RPBE run on (011)-oriented Cu1 Pt1 S2 surface (Pmmm), slab: large finished: energy of hydrogen adsorption with the revised Perdew–Burke–Ernzerhof (RPBE) functional = -0.44 eV, energy of sulfur adsorption with the revised Perdew–Burke–Ernzerhof (RPBE) functional = -0.40 eV, RPBE adsorption energy of H relative to that of S = -0.04 eV
RPBE run on InSbS4 (P2/m), (001) surface finished: energy of hydrogen adsorption with the revised Perdew–Burke–Ernzerhof (RPBE) functional = 0.05 eV
RPBE run on (001)-oriented Cs1 Pd3 Pt1 Te2 surface (Amm2) finished: energy of hydrogen adsorption with the revised Perdew–Burke–Ernzerhof (RPBE) functional = 0.14 eV
RPBE run on (001)-oriented Ge2 Ir24 O3 surface (P-1), slab: large finished: energy of hydrogen adsorption with the revised Perdew–Burke–Ernzerhof (RPBE) functional = -0.65 eV, RPBE-calculated adsorption energy E_ads for OOH = 4.19 eV, DFT-RPBE adsorption energy of atomic hydrogen minus that of OOH = -4.84 eV
RPBE run on (113)-oriented Mn3 O1 surface (P4/nmm) finished: energy of hydrogen adsorption with the revised Perdew–Burke–Ernzerhof (RPBE) functional = -0.34 eV, RPBE-calculated adsorption energy E_ads for OH = -1.11 eV, DFT-RPBE adsorption energy of atomic hydrogen minus that of OH = 0.77 eV
RPBE run on Au2 Cd8 In1 La1 (I41/amd), slab: large (remark: relaxed again to a volume 8% larger than its try's) finished: energy of hydrogen adsorption with the revised Perdew–Burke–Ernzerhof (RPBE) functional = 0.12 eV
RPBE run on (001)-oriented Ga1 Mg18 Ni8 Sb8 Te12 Zn1 surface (Pm) finished: energy of hydrogen adsorption with the revised Perdew–Burke–Ernzerhof (RPBE) functional = -0.18 eV
RPBE run on umangite (Cu3Se2), (301)-oriented surface, slab: large finished: energy of hydrogen adsorption with the revised Perdew–Burke–Ernzerhof (RPBE) functional = 0.27 eV, RPBE-calculated adsorption energy E_ads for CO = -0.37 eV, DFT-RPBE adsorption energy of atomic hydrogen minus that of CO = 0.64 eV
RPBE run on (100)-oriented Cu5 Ge1 Ni1 Sn1 surface (Pm) finished: energy of hydrogen adsorption with the revised Perdew–Burke–Ernzerhof (RPBE) functional = -0.36 eV
RPBE run on (001)-oriented As1 Si1 V1 surface (P4/nmm), slab: large finished: energy of hydrogen adsorption with the revised Perdew–Burke–Ernzerhof (RPBE) functional = 0.13 eV, energy of sulfur adsorption with the revised Perdew–Burke–Ernzerhof (RPBE) functional = 0.24 eV, RPBE adsorption energy of H relative to that of S = -0.11 eV
RPBE run on (001)-oriented Pb1 Pd5 surface (C2/m), slab: large finished: energy of hydrogen adsorption with the revised Perdew–Burke–Ernzerhof (RPBE) functional = 0.12 eV, energy of sulfur adsorption with the revised Perdew–Burke–Ernzerhof (RPBE) functional = 0.05 eV, RPBE adsorption energy of H relative to that of S = 0.07 eV
RPBE run on (021)-oriented Cu1 Ge8 Ir7 surface (Pm) finished: energy of hydrogen adsorption with the revised Perdew–Burke–Ernzerhof (RPBE) functional = -0.31 eV
RPBE run on (001)-oriented As4 Si4 Ti3 W1 surface (P4mm), slab: large finished: energy of hydrogen adsorption with the revised Perdew–Burke–Ernzerhof (RPBE) functional = -0.19 eV, RPBE-calculated adsorption energy E_ads for OH = 0.25 eV, DFT-RPBE adsorption energy of atomic hydrogen minus that of OH = -0.44 eV
RPBE run on (10-11)-oriented Mo3 S1 Te3 surface (R-3) finished: energy of hydrogen adsorption with the revised Perdew–Burke–Ernzerhof (RPBE) functional = 0.27 eV, RPBE-calculated adsorption energy E_ads for OH = 0.30 eV, DFT-RPBE adsorption energy of atomic hydrogen minus that of OH = -0.03 eV
RPBE run on (001)-oriented C16 Cl6 K1 S2 Sc8 Zr12 surface (C2/m), slab: large finished: energy of hydrogen adsorption with the revised Perdew–Burke–Ernzerhof (RPBE) functional = -0.09 eV
RPBE run on (110)-oriented beta-CoGa surface, slab: large finished: energy of hydrogen adsorption with the revised Perdew–Burke–Ernzerhof (RPBE) functional = -0.29 eV, energy of sulfur adsorption with the revised Perdew–Burke–Ernzerhof (RPBE) functional = -1.24 eV, RPBE adsorption energy of H relative to that of S = 0.95 eV
RPBE run on MoCoNi2 (Pmmn), (001) surface, slab: large finished: energy of hydrogen adsorption with the revised Perdew–Burke–Ernzerhof (RPBE) functional = -0.45 eV, energy of nitrogen adsorption with the revised Perdew–Burke–Ernzerhof (RPBE) functional = -0.56 eV, RPBE adsorption energy of H relative to that of N = 0.12 eV
RPBE run on (110)-oriented Al4 Co5 Fe1 surface (P4/mmm) finished: energy of hydrogen adsorption with the revised Perdew–Burke–Ernzerhof (RPBE) functional = -0.58 eV, RPBE-calculated adsorption energy E_ads for OH = -0.42 eV, DFT-RPBE adsorption energy of atomic hydrogen minus that of OH = -0.16 eV
RPBE run on Rh3SbTe2 (P63/mmc), (10-10) surface finished: energy of hydrogen adsorption with the revised Perdew–Burke–Ernzerhof (RPBE) functional = -0.25 eV
RPBE run on (151)-oriented Cu6 Ge1 Pt3 surface (Cmmm) finished: energy of hydrogen adsorption with the revised Perdew–Burke–Ernzerhof (RPBE) functional = -0.34 eV
RPBE run on (10-11)-oriented As3 Cu12 Sb1 surface (R3c) finished: energy of hydrogen adsorption with the revised Perdew–Burke–Ernzerhof (RPBE) functional = -0.25 eV, RPBE-calculated adsorption energy E_ads for CH3 = 0.77 eV, DFT-RPBE adsorption energy of atomic hydrogen minus that of CH3 = -1.02 eV
RPBE run on (10-14)-oriented C2 Sc1 W1 surface (R-3m) finished: energy of hydrogen adsorption with the revised Perdew–Burke–Ernzerhof (RPBE) functional = -0.39 eV
RPBE run on Li2 P1 Pt3 (P4332) finished: energy of hydrogen adsorption with the revised Perdew–Burke–Ernzerhof (RPBE) functional = -0.67 eV
RPBE run on Ag4 F3 (P-3m1) (remark: relaxed again to an a axis 8% longer than its try's) finished: energy of hydrogen adsorption with the revised Perdew–Burke–Ernzerhof (RPBE) functional = 0.57 eV
RPBE run on (001)-oriented As1 La1 O1 Rh1 surface (P4/nmm) finished: energy of hydrogen adsorption with the revised Perdew–Burke–Ernzerhof (RPBE) functional = -0.56 eV
RPBE run on Au3Ge2P4 (C2/c), (100) surface, slab: large finished: energy of hydrogen adsorption with the revised Perdew–Burke–Ernzerhof (RPBE) functional = -0.37 eV, energy of chlorine adsorption with the revised Perdew–Burke–Ernzerhof (RPBE) functional = -1.00 eV, RPBE adsorption energy of H relative to that of Cl = 0.63 eV
RPBE run on Cu2HgSnSe2S2 (C2), (100) surface finished: energy of hydrogen adsorption with the revised Perdew–Burke–Ernzerhof (RPBE) functional = 0.60 eV
RPBE run on (001)-oriented Si3 Zr2 surface (Pmmn), slab: large finished: energy of hydrogen adsorption with the revised Perdew–Burke–Ernzerhof (RPBE) functional = -0.45 eV
RPBE run on half-Heusler TiIrAs (F-43m), (110) surface finished: energy of hydrogen adsorption with the revised Perdew–Burke–Ernzerhof (RPBE) functional = -0.42 eV
RPBE run on (100)-oriented As6 Ba1 Co10 surface (Pnma) finished: energy of hydrogen adsorption with the revised Perdew–Burke–Ernzerhof (RPBE) functional = -0.47 eV, energy of oxygen adsorption with the revised Perdew–Burke–Ernzerhof (RPBE) functional = 0.24 eV, RPBE adsorption energy of H relative to that of O = -0.71 eV
RPBE run on (0001)-oriented Ge1 Ni3 Si5 surface (P3m1), slab: large finished: energy of hydrogen adsorption with the revised Perdew–Burke–Ernzerhof (RPBE) functional = -0.18 eV, RPBE-calculated adsorption energy E_ads for CO = -0.07 eV, DFT-RPBE adsorption energy of atomic hydrogen minus that of CO = -0.11 eV
RPBE run on La2 Pd4 Zn3 (Cmce) finished: energy of hydrogen adsorption with the revised Perdew–Burke–Ernzerhof (RPBE) functional = -0.47 eV, RPBE-calculated adsorption energy E_ads for CO = -1.21 eV, DFT-RPBE adsorption energy of atomic hydrogen minus that of CO = 0.74 eV